Simulation summary

With PBEsol ΔSCF on r²SCAN+rVV10 geometries, we obtain for a surface Zn atom (bonded to 3 O, and to N of the adsorbate; 1.6 Å below the adsorbate-free surface's top heavy atom) beside reacted ZrCp(NMe2)3 (split into C9H17N2Zr (on O and Zn) and C2H6N (on Ga)) on bare a-InGaZnO₄ (coverage 0.86 per nm²) (remark: its lab check passed, but had no case like this; one small patch, and a learned potential made the glass; other products may be lower) a binding energy offset of the zinc 2p3/2 photoemission peak from the substrate's own peak of -0.06 eV.
Calculations on a surface Zn atom (bonded to 4 O; 1.3 Å below the adsorbate-free surface's top heavy atom) beside the adsorbed product of the step OH* + CF3COOH → O2CCF3* + H2O on hydroxylated wz-ZnO(0001) (5.6 μ-OH nm⁻²) (coverage 0.92 per nm²) with PBEsol ΔSCF on r²SCAN+rVV10 geometries (remark: its lab check passed, but had no case like this; the slab has an unscreened polarization field; the slab's own field lowers the top's lines by roughly 0.2 eV against the substrate's; the product may have lower forms) yield a binding energy offset of the zinc 2p3/2 photoemission peak from the substrate's own peak of 0.56 eV.